Calculations on the band of the N-H stretch of hydrogen-bonded NH bonded to two Si (one mode per cell) at the reacting site after the step N-H* + SiPh(OMe)3 → N-SiPh(OMe)2* + MeOH on β-Si₃N₄(0001) functionalized with NH₂ at 6.0/nm² and NH at 6.0/nm² (1.5 nm² cell) with rev-vdW-DF2 (remark: such values missed their lab check in r2SCAN+rVV10; the product may have lower forms) yield a harmonic wavenumber of 3121 cm-1.

With r2SCAN on r2SCAN+rVV10 geometries, we obtain for a C atom (bonded to 3 H and C; one of 2 alike) of intact adsorbed 3-hexyne on clean (111) surface of copper (coverage 0.67 per nm²) a Bader charge of C (ground state) of -0.03 e, a Bader charge of C (with the core hole, counting its charge) of -1.10 e and an adsorbate's gain of Bader electrons with the core hole (which overstates the charge transfer) of 0.45.